First-principles data

amorphous HfO2 with 6.7 OH per nm², reaction Si3H8 → SiH2(SiH3)* + SiH3*, 1.19 nm² cell, gas at 10 Pa / transition-state theory on ωB97M-V//r2SCAN+rVV10 (remark: r2SCAN+rVV10 missed its lab check on sticking probabilities; a higher saddle may lie on the way; a lower path may exist; one patch of a glass that a learned potential made; other bonds change too; with estimated vibrations) / log10 of the forward rate constant from the adsorbed state (s⁻¹) at 250 °C: -0.5